Calculated properties

Crystal & Symmetry & Functional & Result \\
\hline
orthorhombic TaNbC & No. 62 & r²SCAN & ε$_2$ at 0.5 eV excluding the intraband (Drude) term 55; ε$_2$ at 0.75 eV excluding the intraband (Drude) term 44; ε$_2$ at 1 eV excluding the intraband (Drude) term 38; ε$_2$ at 1.25 eV excluding the intraband (Drude) term 32; ε$_2$ at 1.5 eV excluding the intraband (Drude) term 29; ε$_2$ at 2 eV excluding the intraband (Drude) term 23 \\
orthorhombic Hf$_7$B$_4$C$_4$ & No. 71 & r²SCAN & ε$_2$ at 0.5 eV excluding the intraband (Drude) term 18; ε$_2$ at 0.75 eV excluding the intraband (Drude) term 18; ε$_2$ at 1 eV excluding the intraband (Drude) term 20; ε$_2$ at 1.25 eV excluding the intraband (Drude) term 19; ε$_2$ at 1.5 eV excluding the intraband (Drude) term 18; ε$_2$ at 2 eV excluding the intraband (Drude) term 16 \\
tetragonal LaNiRhGaSb & No. 129 & r²SCAN & ε$_2$ at 0.5 eV excluding the intraband (Drude) term 42; ε$_2$ at 0.75 eV excluding the intraband (Drude) term 48; ε$_2$ at 1 eV excluding the intraband (Drude) term 30; ε$_2$ at 1.25 eV excluding the intraband (Drude) term 19; ε$_2$ at 1.5 eV excluding the intraband (Drude) term 18; ε$_2$ at 2 eV excluding the intraband (Drude) term 17 \\
hexagonal Zr$_4$C$_3$As & No. 194 & r²SCAN & ε$_2$ at 0.5 eV excluding the intraband (Drude) term 16; ε$_2$ at 0.75 eV excluding the intraband (Drude) term 18; ε$_2$ at 1 eV excluding the intraband (Drude) term 22; ε$_2$ at 1.25 eV excluding the intraband (Drude) term 38; ε$_2$ at 1.5 eV excluding the intraband (Drude) term 20; ε$_2$ at 2 eV excluding the intraband (Drude) term 12 \\
rhombohedral FeCoIr$_3$ & No. 160 & r²SCAN & ε$_2$ at 0.5 eV excluding the intraband (Drude) term 145; ε$_2$ at 0.75 eV excluding the intraband (Drude) term 95; ε$_2$ at 1 eV excluding the intraband (Drude) term 73; ε$_2$ at 1.25 eV excluding the intraband (Drude) term 58; ε$_2$ at 1.5 eV excluding the intraband (Drude) term 48; ε$_2$ at 2 eV excluding the intraband (Drude) term 28 \\
rhombohedral Sr$_3$Pd$_7$Si$_2$ & No. 166 & r²SCAN & ε$_2$ at 3 eV excluding the intraband (Drude) term 8.6; ε$_2$ at 5 eV excluding the intraband (Drude) term 4.8 \\
orthorhombic TaPtCu & No. 44 & r²SCAN & ε$_2$ at 3 eV excluding the intraband (Drude) term 19; ε$_2$ at 5 eV excluding the intraband (Drude) term 13 \\
Y3Au2Cd3 & P-62m & r²SCAN & ε$_2$ at 3 eV excluding the intraband (Drude) term 6.7; ε$_2$ at 5 eV excluding the intraband (Drude) term 5.3 \\
tetragonal YbIrGe$_3$ & No. 107 & r²SCAN & ε$_2$ at 0.5 eV excluding the intraband (Drude) term 70; ε$_2$ at 0.75 eV excluding the intraband (Drude) term 51; ε$_2$ at 1 eV excluding the intraband (Drude) term 36; ε$_2$ at 1.25 eV excluding the intraband (Drude) term 31; ε$_2$ at 1.5 eV excluding the intraband (Drude) term 30; ε$_2$ at 2 eV excluding the intraband (Drude) term 20 \\
V2Rh3Zn & P4/mmm & r²SCAN & ε$_2$ at 0.5 eV excluding the intraband (Drude) term 67; ε$_2$ at 0.75 eV excluding the intraband (Drude) term 52; ε$_2$ at 1 eV excluding the intraband (Drude) term 50; ε$_2$ at 1.25 eV excluding the intraband (Drude) term 43; ε$_2$ at 1.5 eV excluding the intraband (Drude) term 43; ε$_2$ at 2 eV excluding the intraband (Drude) term 31 \\
orthorhombic NiRhO$_2$ & No. 47 & r2SCAN+U & ε$_2$ at 3 eV excluding the intraband (Drude) term 9.0; ε$_2$ at 5 eV excluding the intraband (Drude) term 2.8 \\
tetragonal Zr$_2$ZnSb$_3$ & No. 115 & r²SCAN & ε$_2$ at 3 eV excluding the intraband (Drude) term 19; ε$_2$ at 5 eV excluding the intraband (Drude) term 13 \\
tetragonal Hf$_2$Pt & No. 139 & r²SCAN & ε$_2$ at 0.5 eV excluding the intraband (Drude) term 33; ε$_2$ at 0.75 eV excluding the intraband (Drude) term 30; ε$_2$ at 1 eV excluding the intraband (Drude) term 24; ε$_2$ at 1.25 eV excluding the intraband (Drude) term 26; ε$_2$ at 1.5 eV excluding the intraband (Drude) term 25; ε$_2$ at 2 eV excluding the intraband (Drude) term 26 \\
SrMg11Al & C2/m & r²SCAN & ε$_2$ at 0.5 eV excluding the intraband (Drude) term 144; ε$_2$ at 0.75 eV excluding the intraband (Drude) term 83; ε$_2$ at 1 eV excluding the intraband (Drude) term 62; ε$_2$ at 1.25 eV excluding the intraband (Drude) term 52; ε$_2$ at 1.5 eV excluding the intraband (Drude) term 36; ε$_2$ at 2 eV excluding the intraband (Drude) term 15 \\
ZrPdP & Pnma & r²SCAN & ε$_2$ at 0.5 eV excluding the intraband (Drude) term 51; ε$_2$ at 0.75 eV excluding the intraband (Drude) term 29; ε$_2$ at 1 eV excluding the intraband (Drude) term 19; ε$_2$ at 1.25 eV excluding the intraband (Drude) term 16; ε$_2$ at 1.5 eV excluding the intraband (Drude) term 18; ε$_2$ at 2 eV excluding the intraband (Drude) term 21 \\
Y3Rh4In & R-3m & r²SCAN & ε$_2$ at 0.5 eV excluding the intraband (Drude) term 91; ε$_2$ at 0.75 eV excluding the intraband (Drude) term 48; ε$_2$ at 1 eV excluding the intraband (Drude) term 36; ε$_2$ at 1.25 eV excluding the intraband (Drude) term 24; ε$_2$ at 1.5 eV excluding the intraband (Drude) term 16; ε$_2$ at 2 eV excluding the intraband (Drude) term 11 \\
Ca5Mg4Rh4 & I4/m & r²SCAN & ε$_2$ at 3 eV excluding the intraband (Drude) term 9.0; ε$_2$ at 5 eV excluding the intraband (Drude) term 2.8 \\
tetragonal ordered SrCu$_2$Sn$_{0.5}$Ge$_{1.5}$ & No. 115 & r²SCAN & ε$_2$ at 0.5 eV excluding the intraband (Drude) term 51; ε$_2$ at 0.75 eV excluding the intraband (Drude) term 28; ε$_2$ at 1 eV excluding the intraband (Drude) term 19; ε$_2$ at 1.25 eV excluding the intraband (Drude) term 21; ε$_2$ at 1.5 eV excluding the intraband (Drude) term 14; ε$_2$ at 2 eV excluding the intraband (Drude) term 7.2 \\
tetragonal ScCuAu$_4$ & No. 123 & r²SCAN & ε$_2$ at 3 eV excluding the intraband (Drude) term 11; ε$_2$ at 5 eV excluding the intraband (Drude) term 7.0 \\
Ag2ZnSn & P4/mmm & r²SCAN & ε$_2$ at 3 eV excluding the intraband (Drude) term 9.4; ε$_2$ at 5 eV excluding the intraband (Drude) term 3.7 \\
Ba2AgBiO6 & Fm-3m & r²SCAN & ε$_2$ at 0.5 eV excluding the intraband (Drude) term 15; ε$_2$ at 0.75 eV excluding the intraband (Drude) term 22; ε$_2$ at 1 eV excluding the intraband (Drude) term 18; ε$_2$ at 1.25 eV excluding the intraband (Drude) term 8.9; ε$_2$ at 1.5 eV excluding the intraband (Drude) term 6.9; ε$_2$ at 2 eV excluding the intraband (Drude) term 6.2 \\
Ni8Pt & I4/mmm & r²SCAN & ε$_2$ at 3 eV excluding the intraband (Drude) term 10; ε$_2$ at 5 eV excluding the intraband (Drude) term 4.8 \\
cubic Y$_4$AuGa$_{12}$ & No. 229 & r²SCAN & ε$_2$ at 3 eV excluding the intraband (Drude) term 15; ε$_2$ at 5 eV excluding the intraband (Drude) term 7.5 \\
tetragonal Ba$_2$V$_2$O$_5$ & No. 123 & r2SCAN+U & ε$_2$ at 0.5 eV excluding the intraband (Drude) term 13; ε$_2$ at 0.75 eV excluding the intraband (Drude) term 5.5; ε$_2$ at 1 eV excluding the intraband (Drude) term 2.8; ε$_2$ at 1.25 eV excluding the intraband (Drude) term 1.9; ε$_2$ at 1.5 eV excluding the intraband (Drude) term 1.4; ε$_2$ at 2 eV excluding the intraband (Drude) term 0.45 \\
monoclinic ordered Ca$_2$In$_{0.5}$Al$_{0.5}$ & No. 15 & r²SCAN & ε$_2$ at 0.5 eV excluding the intraband (Drude) term 45; ε$_2$ at 0.75 eV excluding the intraband (Drude) term 49; ε$_2$ at 1 eV excluding the intraband (Drude) term 41; ε$_2$ at 1.25 eV excluding the intraband (Drude) term 31; ε$_2$ at 1.5 eV excluding the intraband (Drude) term 24; ε$_2$ at 2 eV excluding the intraband (Drude) term 11 \\
orthorhombic LuAsSe & No. 62 & r²SCAN & ε$_2$ at 3 eV excluding the intraband (Drude) term 5.6; ε$_2$ at 5 eV excluding the intraband (Drude) term 11 \\
orthorhombic ZrPt & No. 62 & r²SCAN & ε$_2$ at 0.5 eV excluding the intraband (Drude) term 51; ε$_2$ at 0.75 eV excluding the intraband (Drude) term 37; ε$_2$ at 1 eV excluding the intraband (Drude) term 26; ε$_2$ at 1.25 eV excluding the intraband (Drude) term 24; ε$_2$ at 1.5 eV excluding the intraband (Drude) term 23; ε$_2$ at 2 eV excluding the intraband (Drude) term 21 \\
tetragonal Zr$_2$Pt$_9$Zn & No. 123 & r²SCAN & ε$_2$ at 3 eV excluding the intraband (Drude) term 23; ε$_2$ at 5 eV excluding the intraband (Drude) term 9.1 \\
Au4In2SnSb & Fmmm & r²SCAN & ε$_2$ at 3 eV excluding the intraband (Drude) term 5.8; ε$_2$ at 5 eV excluding the intraband (Drude) term 3.3 \\
cubic Ba$_2$ScHfSe$_6$ & No. 225 & r2SCAN+rVV10 & ε$_2$ at 3 eV excluding the intraband (Drude) term 8.5; ε$_2$ at 5 eV excluding the intraband (Drude) term 6.2 \\
tetragonal IrPt$_3$ & No. 129 & r²SCAN & ε$_2$ at 3 eV excluding the intraband (Drude) term 13; ε$_2$ at 5 eV excluding the intraband (Drude) term 4.7 \\
rhombohedral Sc$_2$Ir$_3$Si & No. 166 & r²SCAN & ε$_2$ at 0.5 eV excluding the intraband (Drude) term 51; ε$_2$ at 0.75 eV excluding the intraband (Drude) term 51; ε$_2$ at 1 eV excluding the intraband (Drude) term 39; ε$_2$ at 1.25 eV excluding the intraband (Drude) term 34; ε$_2$ at 1.5 eV excluding the intraband (Drude) term 29; ε$_2$ at 2 eV excluding the intraband (Drude) term 23 \\